Calculations on a 2D form of cobalt ditelluride in P-3m1, no. 164 (2-layer stack) with PBE yield a density of states N(E) averaged over approximately EF ± 0.2 eV of 0.636 states/eV per atom.

With r2SCAN, we obtain for neutral antisite Pt on the Zr sublattice in ZrTiPt2Sn2 in R3m, no. 160 (24-atom cell, chemical potentials of the pure elements) a ΔEf of 4.35 eV.

Calculations on RhPtCo3Al10 in Pm, no. 6 with PBEsol yield a density of states N(E) averaged over approximately EF ± 0.4 eV of 0.420 states/eV per atom.

With PBE, we obtain for the (001) surface of orthorhombic SrCuO2 (6.0 Å thick film) a work function of 3.38 eV.

With vdW-DF2, we obtain for the (100) surface of TiNiSi2 in Pmn2_1, no. 31 (3.8 Å thick film) a work function of 4.42 eV.

With HSE06@PBE, we obtain for In2Ga6Se5S3 in P3m1, no. 156 a calculated max. energy gap near EF of 1.490 eV and a calculated E_gap (HOMO-LUMO) of 1.490 eV.

Calculations on an Al-for-Si substitution (site 2 of 3) in Ge11Si3 in Cm, no. 8 (1 of 9 replaced) with PBEsol (remark: doubtful: it includes the strain energy of another functional's geometry) yield a substitution energy of 0.20 eV.

With PBEsol, we obtain for the (001) surface of BaPtSi in P2_13, no. 198 (9.9 Å thick film) a density of states N(E) averaged over approximately EF ± 0.2 eV of 0.535 states/eV per atom.

With SevenNet-0 (machine-learned potential), we obtain for the (0001) surface of corundum-type indium(III) oxide (7.3 Å thick film) a surface energy γ of 0.93 J/m².

With PBEsol, we obtain for Hg2Zn3S2Te3 in Cm, no. 8 a lattice constant a of 7.316 Å, a unit-cell edge length b of 4.224 Å and a lattice constant c of 17.61 Å.

With vdW-DF-C09, we obtain for BaZrAl4Si3Ge in Pm a formation energy from the elements of -0.25 eV atom⁻¹.

With PET-OMat-S (machine-learned potential), we obtain for a neutral N interstitial in ScGaAlN3 in P3m1, no. 156 (36-atom cell, chemical potentials of the pure elements) a ΔEf of 2.52 eV.